* Sn-doped NiSi(010)/Si(001) interface (Sn on Si site), areal density 1.69 × 10¹⁴ cm⁻²: DFT-r2SCAN (remark: an idealized interface; this method failed its lab check) n-type SBH 0.46 eV, hole Schottky barrier height 0.32 eV
* a-Sr₀.₇Si₀.₃O₁.₃/4H-SiC: r2SCAN with hybrid band edges (remark: a learned potential made the glass; this method failed a lab check: barrier for electrons) electron barrier height 0.612 eV
* TaSi₂(101̄0) on a Pb₃O₄(100) substrate: r2SCAN+rVV10 with HSE06 band edges (remark: this method failed a lab check: a barrier's change between two metals on one substrate) φBn 0.05 eV, φBp 1.69 eV
* ZrH₂(101) on a FeS₂(100) substrate: r2SCAN+rVV10 with HSE06 band edges (remark: this method failed a lab check: a barrier's change between two metals on one substrate) φBn 0.46 eV, φBp 1.78 eV
* HfGe₂ on an AlGaN₂(0001̄) substrate: r2SCAN with HSE06 band edges (remark: this method failed its lab check) φBn 2.09 eV, φBp 2.09 eV
* monolayer α-In2Se3 (octahedral In down) on CuZn(110): r2SCAN+rVV10 with HSE06 band edges (remark: the sheet didn't stay whole; this method failed a lab check: a barrier's change between two contacts, against spectra) φBn -0.363 eV, φBp 1.90 eV
* P21/m ZrTe3(001) on P-3m1 SnS2(0001): r2SCAN+rVV10 with HSE06 band edges (remark: this method failed a lab check: a barrier's change between two metals on one substrate) φBn 0.28 eV, φBp 2.00 eV
* CaMg₂ on an AlGaN₂(0001) substrate: r2SCAN with HSE06 band edges (remark: this method failed its lab check) φBn 1.12 eV, φBp 3.07 eV
* PdGe on an AlN(0001) substrate: r2SCAN with HSE06 band edges (remark: this method failed its lab check) φBn 2.63 eV, φBp 2.97 eV
* a-Hf₀.₈Si₀.₂O₂/Si₃Ge: r2SCAN with hybrid band edges (remark: a learned potential made the glass; this method failed its lab check) electron barrier height 2.032 eV, hole barrier height 3.651 eV
* a-Mg₀.₆Hf₀.₄O₁.₄/InP: r2SCAN with hybrid band edges, after melting in r2SCAN (remark: this method failed its lab check) electron barrier height 2.491 eV, hole barrier height 2.392 eV
* PtSi(011) on an Al₅C₃N(0001) substrate: r2SCAN+rVV10 with HSE06 band edges (remark: this method failed a lab check: a barrier's change between two metals on one substrate) φBn 0.43 eV, φBp 1.87 eV